Computed values

compound & system & functional & shortest bond distance around N at the energetically preferred domain-wall site [Å] & Bader atomic charge of N in the minimum-energy configuration at the domain wall [e] & shortest nitrogen bond in the energetically preferred domain [Å] & net atomic charge of N from Bader analysis, preferred domain [e] \\
\hline
N substituting for O at the 180° domain wall on (010) in ferroelectric orthorhombic (Pca2_1) HfO$_2$ & with the tetragonal pattern kept and the polar layers in register, at -1% biaxial strain across the polar axis, charge -1, defect at (0.25, 0.75, 0.25) of the non-polar parent's cell, 3-fold O site, one defect per 53 Å² of wall & r2SCAN+rVV10 & 2.05 & -1.77 & 1.98 & -1.70 \\
N substituting for O at the 180° domain wall on (100) in tetragonal PbTiO$_3$ & epitaxially strained to SrTiO$_3$ (a and b fixed), charge state q = -1, defect at fractional coordinates (0.5, 0.5, 0) of the non-polar parent cell, one defect per 65 Å² of wall & r2SCAN+rVV10 & 1.81 & -1.48 & 1.78 & -1.46 \\